Calculated properties

Compound	Space group	System	Functional	Remark	Result
VP2O7	P2_1/c	-2.4% (001) biaxial strain	GGA-PBEsol	-	net spin moment 0.10 Bohr magnetons per atom
Sn3HfS7Se	P3m1	-	LDA	-	electron effective mass m* 0.48 m_0
Ru5Re3	Pmm2	-	revPBE	-	DOS near EF (about ±0.2 eV) 0.756 states/eV per atom
TaLuO4	P2_1	-	AM05	doubtful	electron effective mass m* 2.02 m_0